DFT results

Co(CH2CHCH2)(CO)3* fragmentation step giving Co(CO)3* + CH2CHCH2* on a CoSi2(110) slab with an Co/Si mixed termination by harmonic transition-state theory on RPBE//rev-vdW-DF2 (remark: the path may rise further; only an estimate, as no saddle converged; further bonds break past the saddle) → log10(k_rev/s⁻¹) at 300 °C, per site at unit coverages -4.5, log10 of the reaction probability per gas-surface collision at 300 °C -8.0
cyclo[CH2CH2CH2CH2CH2CH2CH2CH2]* + * → cyclo[CH2CH2CH2CH2CH2CH2CH2CH]* + H* over Rh(100) by harmonic transition-state theory on RPBE//rev-vdW-DF2 → log10(k_rev/s⁻¹) at 300 °C, per site at unit coverages 8.6, log10 of the reaction probability per gas-surface collision at 300 °C -12.7
the reaction SiH2Br* → SiHBr* + H* on Sc/Si-terminated ScSi(010) (axes c < a < b) by harmonic transition-state theory on rev-vdW-DF2 (remark: this method missed its lab check on barriers; the saddle has no imaginary mode on a rigid slab; a lower minimum than the products' lies just after the saddle) → log10(k_rev/s⁻¹) at 300 °C, per site at unit coverages 13.1
reaction ZrCp2* → Zr(cyclo[CCHCHCHCH])(Cp)* + H* on Al-terminated D023-ZrAl3(110) by harmonic transition-state theory on RPBE//rev-vdW-DF2 (remark: an adsorbate's ring lies on the surface, and has nearly left its metal) → log10(k_rev/s⁻¹) at 300 °C, per site at unit coverages 0.9
SiI3OCH(CH3)2* fragmentation step giving CH3CH(CH3)O* + SiI3* on a Ti5Si3(0001) slab with an Si/Ti mixed termination by harmonic transition-state theory on RPBE//rev-vdW-DF2 (remark: the program warned about an electronic state; it probably has a faster way to split; further bonds break past the saddle) → log10(k_rev/s⁻¹) at 300 °C, per site at unit coverages -7.2, log10 of the reaction probability per gas-surface collision at 300 °C -0.1
bond scission step SiH2I2* → SiH2I* + I* on the Ni/Si-terminated (111) facet of NiSi at an initial coverage of 6.9 Cl* per nm², in-plane cell area 1.16 nm² by harmonic transition-state theory on RPBE//rev-vdW-DF2 (remark: the barrier may be too low, as DFT didn't follow the whole path) → log10(k_rev/s⁻¹) at 300 °C, per site at unit coverages 0.6, common logarithm of the reaction probability per surface collision from the gas phase at 300 °C, layer blocking not included -25.4
TiSi2(111) surface reaction SiH2Cl2* → SiHCl2* + H* (C54 structure, Si-terminated slab, 5.9 at./nm² of preadsorbed I), in-plane cell area 1.36 nm² by harmonic transition-state theory on RPBE//rev-vdW-DF2 (remark: the surface itself rearranges; an adsorbed state may be short-lived; the layer has a lower arrangement that the search missed; counts from the reactant's rearranged layer; the top may be too high, as its layer is in a higher form than the reactant's) → log10(k_rev/s⁻¹) at 300 °C, per site at unit coverages 9.6
elementary step SiIN(CH3)2* → N(CH3)2* + SiI* over Mo/Si-terminated MoSi2(110) (tetragonal phase) by harmonic transition-state theory on optB88-vdW//rev-vdW-DF2 (remark: the same calculation in rev-vdW-DF2 missed its lab check on barriers) → log10(k_rev/s⁻¹) at 300 °C, per site at unit coverages 6.4
elementary step SiCl2(CH3)2* + * → SiCl2CH3* + CH3* on Ni(111) by harmonic transition-state theory on RPBE//rev-vdW-DF2 (remark: only an estimate, as no saddle converged; further bonds break past the saddle) → log10(k_rev/s⁻¹) at 300 °C, per site at unit coverages 0.0, log10 of the reaction probability per gas-surface collision at 300 °C -20.4
cleavage of HCOOH* into CHOH* and O* on the (0001) face of ruthenium predosed with 3.1 Me-amd per square nanometre, 1.59 nm² cell, Me-amd: N,N'-dimethylacetamidinate by harmonic transition-state theory on optB88-vdW//rev-vdW-DF2 (remark: the same calculation in rev-vdW-DF2 missed its lab check on clean surfaces' barriers; an adsorbed state may be short-lived) → log10(k_rev/s⁻¹) at 300 °C, per site at unit coverages 1.5
dissociation of adsorbed SiH3SiHSiH3 to adsorbed SiH3SiH and SiH3 on Si-terminated HfSi(210) (lattice constants b < c < a) by harmonic transition-state theory on rev-vdW-DF2 (remark: this method missed its lab check on barriers; an adsorbate has partly split) → log10(k_rev/s⁻¹) at 300 °C, per site at unit coverages 8.1
dissociation of adsorbed AlH2(N(CH3)3) into adsorbed AlH2 and adsorbed N(CH3)3 on Pt(111) by harmonic transition-state theory on optB88-vdW//rev-vdW-DF2 (remark: the same calculation in rev-vdW-DF2 missed its lab check on barriers; a bond is so stretched that an adsorbate may be little more than its pieces; the path may rise further; only an estimate, as no saddle converged; further bonds break past the saddle) → log10(k_rev/s⁻¹) at 300 °C, per site at unit coverages -13.4